DFT results

| crystal | space group | method | result |
|---|---|---|---|
| PtBa4SBr2 | P2/m | r2SCAN+rVV10 | mean Bader charge (Ba) 1.30 e; mean Bader charge (Pt) -1.95 e; mean Bader charge (S) -1.50 e; mean Bader charge (Br) -0.88 e |
| C13H13NO2 | Cc | r2SCAN+rVV10 | mean Bader charge (C) 0.21 e; mean Bader charge (H) 0.06 e; mean Bader charge (O) -1.12 e; mean Bader charge (N) -1.25 e |
| V2CrRh5 | Pbam | DFT (r2SCAN) | mean Bader charge (V) 1.22 e; mean Bader charge (Cr) 0.82 e; mean Bader charge (Rh) -0.65 e |
| Sn2Pt2VY | Pmn21 | DFT (r2SCAN) | mean Bader charge (Y) 1.73 e; mean Bader charge (V) 1.28 e; mean Bader charge (Pt) -1.74 e; mean Bader charge (Sn) 0.23 e |